r2SCAN-D4/SMD//B3LYP-D4 gives the aqueous oxidation of the Si-Si bond of SiH2-SiH2 in the ring SiH2(SiH2)5 (a cluster model of amorphous silicon) by HO2⁻ (3 further explicit waters, etchant at 1 mol/L, an alternative to the lowest path found, multistep oxidation) (remark: this method missed its lab check) an effective activation Gibbs energy at 25 °C (maximum rise above the lowest preceding minimum, reactants included) of 30.2 kJ mol⁻¹.
ωB97M-V/C-PCM//B3LYP-D4 gives Si–O bond cleavage in SiF3-OSi(OH)3 (a cluster model of SiO2) by H2F3⁻ in aqueous solution (3 further explicit waters, etchant at 1 mol/L, associative path) (remark: this method missed its lab check) an effective activation Gibbs energy at 25 °C (maximum rise above the lowest preceding minimum, reactants included) of 23.4 kJ mol⁻¹ and a per-bond log10 TST rate (rate in s⁻¹) for 1 M etchant at T = 25 °C of 8.7.
LC-ωPBE-D3(BJ)/SMD//B3LYP-D4 gives the aqueous cleavage of the Si-O bond of SiH(SiH3)2-OH (a cluster model of silicon) by HF2⁻ (3 further explicit waters, etchant at 1 mol/L, associative path) (remark: this method missed its lab check) an effective activation Gibbs energy at 25 °C (maximum rise above the lowest preceding minimum, reactants included) of 59.2 kJ mol⁻¹ and a per-bond log10 TST rate (rate in s⁻¹) for 1 M etchant at T = 25 °C of 2.4.
ωB97M-V/C-PCM//B3LYP-D4 predicts that the aqueous cleavage of the Si-N bond of Si(NHSiH3)2F-NHSiH3 (a cluster model of silicon nitride) by H2O2 (keeping its O-O bond) (3 further explicit waters, etchant at 1 mol/L, associative path) (remark: this method missed its lab check; ωB97M-V's Si-N barriers are far below those from measured etch rates) has an effective activation Gibbs energy at 25 °C (maximum rise above the lowest preceding minimum, reactants included) of 80.4 kJ mol⁻¹ and a per-bond log10 TST rate (rate in s⁻¹) for 1 M etchant at T = 25 °C of -1.3.